Computed values

Calculations on a Si vacancy with added H near the interface of SiO2 on 4H-SiC(11-20) (2.3 Å deep in the 4H-SiC, measured from interface 1) with DFT-r2SCAN (remark: one site in one model; not checked against measurements) yield a binding energy (positive if bound) relative to interstitial H 6.8 Å into the 4H-SiC (Fermi level at the CBM of 4H-SiC) of 3.13 eV.